First-principles data

* amorphous In2O3, O atom (bonded to 3 In at 2.08 to 2.17 Å), defect-free, quenched sample 7: HSE06 on r2SCAN geometries (remark: such values missed their lab check; a learned potential made the glass) ¹⁷O quadrupolar coupling constant C_Q 5.84 MHz
* diamond cubic Si (Fd-3m), pair made of a substitutional Te atom and a substitutional Sn atom, M<sub>tot</sub> = 0 μ_B at q = +2, M<sub>tot</sub> = 1 μ_B at q = +1: HSE06 (remark: such barriers missed their lab check, and real ones can be far lower) ΔE<sub>b</sub> for hole capture, q = +1 (classical, from potential energy curves along the configuration coordinate) 2.44 eV
* Mo(110), with half a layer of O in threefold hollows (2×1), one impact of a neutral 50 eV Ar atom, incident along the normal, aimed at a point 0.1 Å from the highest atom, which is O, on a line that passes 0.10 Å from O 1.1 Å above the top and 1.65 Å from Mo at the top, slab at 0 K: r2SCAN molecular dynamics (remark: one trajectory, not a mean) largest depth attained by Ar along the inward normal from the uppermost host atom (negative above it) -1.13 angstrom, smallest projectile–Mo internuclear distance during the collision 2.14 angstrom, smallest projectile–O internuclear distance during the collision 1.21 angstrom, largest kinetic energy acquired by a recoiling Mo atom of the target 16.69 eV, largest kinetic energy acquired by a recoiling O atom of the target 32.95 eV
* hydroxyl-covered α-Al<sub>2</sub>O<sub>3</sub>(1-102) bearing 4.1 bridging and 4.1 terminal OH per nm², surface Al atom (bonded to 5 O, and to O of the adsorbate; 1.6 Å below the adsorbate-free surface's top heavy atom) beside intact adsorbed EtOH, surface coverage 0.82 nm⁻²: PBEsol ΔSCF on r2SCAN+rVV10 geometries Al 2p3/2 core-level shift with respect to the substrate line 0.26 eV
* bare WC(0001), ending in W, ordered monolayer of the carboxylic acid C11H5F17O2 (R-COOH → RCOO* + ½ H2, R = 1H,1H,2H,2H-perfluorodecyl), packing density 2.28 molecules/nm², 1 per supercell: BEEF-vdW on rev-vdW-DF2 geometries (remark: not checked against measurements; a carboxylate has bent over, and binds through its carbon too) monolayer formation energy per molecule from the uncoated substrate and the vapor (negative values favorable) -1.76 eV
* bulk CuBr (F-43m), etch reaction CuBr(s) + HCl(g) → CuCl(g) + HBr(g): rev-vdW-DF2//r2SCAN+rVV10 (remark: only r2SCAN+rVV10 has a lab check's verdict) overall reaction energy, normalized per atom removed 2.42 eV
* hydrogenated amorphous silicon, with 10% H (modelled as H12Si108), reaction Si-H + NH3 → Si-NH2 + H2 of one molecule with one Si-H bond, at one 1.5 Å bond picked for a low transition state, with the attacked Si bonded to H at 1.50, Si at 2.35, Si at 2.36 and Si at 2.38 Å, and the leaving H to 1 Si, with the molecule beside it, before it reacts: r2SCAN+rVV10 (remark: a learned potential made the glass; other bonds change too) atoms-in-molecules (AIM) charge on the Si undergoing attack 0.74 e, leaving H Bader charge -0.63 e, net Bader charge on the reacting molecule's N -1.41 e, Bader charge of the transferred hydrogen 0.47 e
* adsorbate-free Pt(111), Cl atom (in Cl3Ti; bonded to Ti) of the adsorbed product of the step TiCl4 → TiCl3* + Cl*, surface coverage 0.94 nm⁻²: r2SCAN on r2SCAN+rVV10 geometries (remark: the program warned about the relaxation's electronic state; the product may have lower forms) ground-state Bader charge of Cl -0.53 e, final-state Bader charge of Cl, including the core-hole charge 0.05 e, extra electrons in the adsorbate's Bader volumes with the core hole relative to the ground state (overestimate of charge transfer) 0.65
* gas-phase reaction Si(CH<sub>3</sub>)<sub>3</sub>(N(CH<sub>3</sub>)<sub>2</sub>) + HBr → SiBr(CH<sub>3</sub>)<sub>3</sub> + HN(CH<sub>3</sub>)<sub>2</sub>: ωB97M-V//ωB97X-D3(BJ) Δ<sub>r</sub>H(298 K) -51.0 kJ/mol, ΔG of reaction at 100 °C and 1 bar -56.9 kJ/mol, ΔG of reaction at 200 °C and 1 bar -58.8 kJ/mol, ΔG of reaction at 300 °C and 1 bar -60.6 kJ/mol, ΔG of reaction at 400 °C and 1 bar -62.3 kJ/mol
* excess sulfur atom in a-Ti<sub>35</sub>Al<sub>15</sub>N<sub>50</sub>, in one cell, at the highest saddle of the easiest endless path, with nearby atoms Ti 2.33, Ti 2.41, Ti 2.43, Ti 2.60, N 2.61, N 2.66, Ti 2.96 Å away, without zero-point energy: PBEsol on rescaled r2SCAN geometries (remark: not checked against measurements; a site's energy may be too low, if the glass itself settled; the glass itself settled at a saddle, which makes this unsure; a most stable site has a host atom moved to another place, and a lower one may have been missed; for H in metallic glasses such barriers are mostly above the measured ones; a learned potential made the glass) diffusion activation energy E<sub>D</sub> 4.63 eV
* W substituting for Al at the coincidence interface of NiAl(110) with O-terminated α-quartz SiO2(0001), one solute atom per 1.74 nm², matched at 15:8 surface cells, rotated by 30°, SiO2 strained by 2.9% and 0.8%: PBEsol (remark: not checked against measurements; an idealized interface, with no sites tried inside the SiO2; the partner has distorted) lowest segregation energy, referenced to a substitutional site in bulk NiAl (negative values favour segregation) -0.62 eV
* vapor-phase exchange reaction of Ta(CH<sub>3</sub>)<sub>3</sub>Cl<sub>2</sub> with SiH<sub>3</sub>N(CH<sub>3</sub>)<sub>2</sub> yielding Ta(N(CH<sub>3</sub>)<sub>2</sub>)(CH<sub>3</sub>)<sub>3</sub>Cl and SiH<sub>3</sub>Cl: ωB97M-V//ωB97X-D3(BJ) transmission coefficient κ (Eckart tunneling, highest TS, 100 °C) 1, transmission coefficient κ (Eckart tunneling, highest TS, 200 °C) 1, transmission coefficient κ (Eckart tunneling, highest TS, 300 °C) 1, transmission coefficient κ (Eckart tunneling, highest TS, 400 °C) 1
* reaction Ti(N(CH3)2)3(Cp)* → Ti(cyclo[CCHCHCHCH])(N(CH3)2)3* + H* on Si-terminated C54-TiSi2(111) precovered with 13.2 H per nm², slab area 1.82 × 10⁻¹⁴ cm² per cell: optB88-vdW//rev-vdW-DF2 (remark: the same calculation in rev-vdW-DF2 missed its lab check on clean surfaces' barriers; the layer has a lower arrangement that the search missed; the surface itself rearranges; counts from the reactant's rearranged layer; the top may be too high, as its layer is in a higher form than the reactant's; the search may have missed a lower arrangement of the layer; may include a further rebuilding of the surface) transition-state energy relative to the gas-phase reactant 0.38 eV
* cubic BAs (F-43m), Mo on B's site, neutral, 1 unpaired electron, 1e20 defects/cm³: HSE06 (partly with r2SCAN force constants) + T-matrix and Boltzmann transport (remark: the same calculation in r2SCAN missed its lab check; leaves out scattering by the defect's spin or reorientation; rough, as its electronic state depends on the k-points) relative reduction in κ<sub>ph</sub> (300 K) 92 %, defect-induced thermal resistivity at 300 K 7.2 m K/kW
* O at an interstitial site in amorphous In-Ga-Zn oxide (In:Ga:Zn = 1:1:2 at. ratio), averaged over sites: r2SCAN (remark: a learned potential made the glass; not checked against measurements; it may sooner change its charge at some sites; a lower hop is often missed) lowest single-hop barrier (charge -2, the spare oxide ion moves on) 0.86 eV
* the transition state of the gas-phase protolysis Ni(CH2CHCH2)Cp + CH3CH2OH → Ni(CH3CH2O)Cp + CH3CHCH2, singlet path: ωB97X-D3(BJ) (remark: spin-contaminated) H-C distance (forming bond) 1.36 angstrom, H–C Mayer bond order (forming bond) 0.56
* initially unpassivated 4H-SiC(11-20) with 14.9 nm⁻² adsorbed Cl, reaction HCl(g) → Cl(surface) + 1/2 H2(g), periodic surface cell, 1.07 nm² in area: r2SCAN+rVV10 (remark: this method missed its lab check on metals; a rebuilt layer, which a real surface needn't reach) mean energy of reaction for building up this coverage from zero -0.97 eV
* In-Ga-Zn oxide (amorphous, 2:3:1 metal atomic ratio), In atom (neighbours O at 2.09, 2.14, 2.15, 2.17 and 2.17 Å; nearest metal Zn at 3.09 Å; 6.31 Å from the defect) at an O vacancy holding one H (charge 0; as H on metal; the missing O was bonded to 1 In and 2 Ga; nearest metals Ga at 1.8 Å, Ga at 2.0 Å, In at 2.5 Å, In at 2.6 Å and Ga at 3.5 Å): r2SCAN (remark: not checked against measurements; a learned potential made the glass; it may ionize in a larger cell; this method's Ga and In couplings were 30 to 70% too small in two measured radicals; the isotropic part lacks core polarization; this form is never the stable one in HSE06) ¹¹⁵In isotropic hyperfine coupling constant 232 MHz, smallest-magnitude principal value of the ¹¹⁵In hyperfine tensor 231 MHz, middle eigenvalue of the In-115 hyperfine matrix (ordered by magnitude) 232 MHz, principal hyperfine parameter A<sub>ii</sub> of ¹¹⁵In (largest in magnitude) 234 MHz
* monoclinic Ga<sub>2</sub>O<sub>3</sub>, Ni on the Ga site, charge +1, on the Ga site with 6 O at 1.94 to 2.07 Å, atom: O with 2 Ga at 1.88 to 1.99 Å and 1 Ni at 1.89 Å, 1.9 Å from the defect: PBEsol ΔSCF on r2SCAN geometries (remark: such values missed their lab check; less sure, as charge may have moved towards the hole) ΔE<sub>B</sub>(O 1s) relative to the same site in the perfect lattice 0.37 eV, O 1s core-level binding energy shift relative to the average over O sites in the perfect crystal 0.15 eV
* gaseous IrOCl4, name: tetrachlorooxoiridium: binary-encounter-Bethe (BEB) theory on G0W0 levels//ωB97X-D3(BJ) (remark: not checked against measurements) total electron ionization cross section at 100 eV 19.5 Å², total electron ionization cross section at 200 eV 15.5 Å², total electron ionization cross section at 500 eV 9.07 Å², total electron ionization cross section at 1000 eV 5.49 Å²
* NH<sub>3</sub>(ads) → NH<sub>2</sub>(ads) + H(ads) on Me-amd-precovered (3.1 nm⁻²) Ru(0001), 1.59 nm² cell, Me-amd: N,N'-dimethylacetamidinate: harmonic transition-state theory on RPBE//rev-vdW-DF2 (remark: the reactant is unbound in this method, so this means little) log10 k<sub>f</sub>(200 °C) in s⁻¹ 3.8, log10 k<sub>f</sub>(300 °C) in s⁻¹ 5.5, log10 k<sub>f</sub>(400 °C) in s⁻¹ 6.7
* the reaction SiH3I* → SiH2I* + H* on Ni/Si-terminated NiSi(010) (axes b < a < c): r2SCAN+rVV10//rev-vdW-DF2 (remark: the same calculation in rev-vdW-DF2 missed its lab check; it probably has a faster way to split) activation energy from the adsorbed reactant 0.10 eV, transition-state energy relative to the gas-phase reactant -1.27 eV
* SOCl2 adsorbed on bare monoclinic HfO2(-111), coverage 0.76 per nm², intact: HSE06-D3//r2SCAN+rVV10 (remark: not checked against measurements; partly dissociated, with a bond stretched by over 18%; at best metastable, as a reacted form is lower in r2SCAN+rVV10) E<sub>ads</sub> (negative for stable adsorption) -2.24 eV
* a regular O atom near the interface of Al2O3 on As-terminated In0.5Ga0.5As(001), 1.5 Å into the amorphous Al2O3 from interface 1, the upper As-terminated (001) face of In0.5Ga0.5As against Al2O3, total charge +1, reaction: H in a bond of the channel → H on the interface's O: HSE06 (remark: one path at one site in one model; an end point may not be fully relaxed; more than one step, with one saddle converged; the path dips below its start; the reactants have a lower arrangement; not checked against measurements) barrier for the forward reaction 0.41 eV
* the reaction H2* → 2 H* on Rh(211) precovered with 7.5 O per nm², 1.07 nm² cell: harmonic transition-state theory on rev-vdW-DF2 (remark: this method missed its lab check on clean surfaces' barriers) log10 k<sub>f</sub>(200 °C) in s⁻¹ 13.0, log10 k<sub>f</sub>(300 °C) in s⁻¹ 13.0, log10 k<sub>f</sub>(400 °C) in s⁻¹ 13.0, log10 k<sub>b</sub> (s⁻¹ per site, unit coverages) at 300 °C 10.3
* reaction Ni(cyclo[C(CHCH3)CHCHCHCH])(EtCp)* → Ni(EtCp)* + cyclo[C(CHCH3)CHCHCHCH]* on Ni-terminated δ-Ni2Si(100) (axes b < a < c): harmonic transition-state theory on r2SCAN+rVV10//rev-vdW-DF2 (remark: the same calculation in rev-vdW-DF2 missed its lab check on barriers; an adsorbate's ring lies on the surface, and has nearly left its metal; the saddle has no imaginary mode on a rigid slab; the barrier may be too low, as DFT didn't follow the whole path) log10 k<sub>f</sub>(200 °C) in s⁻¹ 7.2, log10 k<sub>f</sub>(300 °C) in s⁻¹ 8.2, log10 k<sub>f</sub>(400 °C) in s⁻¹ 8.8
* reaction Ta(NH2)Cp(CO)3* → TaCp(CO)3* + NH2* on N-terminated ε-TaN(10-11): harmonic transition-state theory on optB88-vdW//rev-vdW-DF2 (remark: the same calculation in rev-vdW-DF2 missed its lab check on barriers) log10 k<sub>f</sub>(200 °C) in s⁻¹ 12.7, log10 k<sub>f</sub>(300 °C) in s⁻¹ 12.7, log10 k<sub>f</sub>(400 °C) in s⁻¹ 12.7, log10 k<sub>b</sub> (s⁻¹ per site, unit coverages) at 300 °C -4.2
* AlH(CH<sub>3</sub>) adsorbed on Al/Ni-terminated NiAl(110) precovered with 1.2 iPr-amd per nm², 1.64 nm² cell, iPr-amd: N,N'-diisopropylacetamidinate: optB88-vdW//rev-vdW-DF2 (remark: the same calculation in rev-vdW-DF2 missed its lab check on clean surfaces; the clean surface's cell may differ in width) change in adsorbate binding energy from the clean surface (positive = weakened, negative = strengthened) -0.14 eV
* Co atom inserted into amorphous Ge<sub>2</sub>As<sub>3</sub>Se<sub>5</sub>, cell average, taking the minimum-energy configuration from each cell: HSE06 on r2SCAN geometries (remark: not checked against measurements; a learned potential made the glass; the guest binds to a flaw of the glass in some cells; an electronic state is unsure; charge or spin leaves the guest in some cells; inside a band) transition level ε(3+/2+) measured from the VBM -0.53 eV
* Co (P63/mmc), under a constant hydrostatic pressure of 8 GPa, in tension along [0001], other stresses relaxed, stress and strain counted from the hydrostatic state: PBEsol (remark: past the first instability in PBEsol) true stress σ at a tensile strain of 12.5% 38.5 GPa, true stress σ at a tensile strain of 15% 42.3 GPa, true stress σ at a tensile strain of 17.5% 45.0 GPa, true stress σ at a tensile strain of 20% 46.7 GPa, true stress σ at a tensile strain of 22.5% 47.7 GPa, true stress σ at a tensile strain of 25% 48.1 GPa
* F-terminated m-ZrO<sub>2</sub>(-111) (18.0 F nm⁻²), reaction ZrCl* + F* + SiCl4(g) → ZrCl2* + SiFCl3(g) at a top Zr atom (originally bonded to 6 F; already out on the surface, 6.4 Å from its lattice site), reconstructed surface, 1.33 nm² cell: r2SCAN+rVV10 (remark: not checked against measurements; the surface has many rebuilt forms, and lower ones may exist; the surface is metastable, as it has a lower form) reaction energy of ligand uptake -0.30 eV
* reaction Al(dmap)Cl2* → AlCl2* + dmap* on Al/Cu-terminated η2-CuAl(001) (axes b < c < a), dmap: 1-dimethylamino-2-propoxide: optB88-vdW//rev-vdW-DF2 (remark: the same calculation in rev-vdW-DF2 missed its lab check; the surface itself rearranges; DFT didn't follow the whole path) activation energy from the adsorbed reactant 0.93 eV, transition-state energy relative to the gas-phase reactant -1.17 eV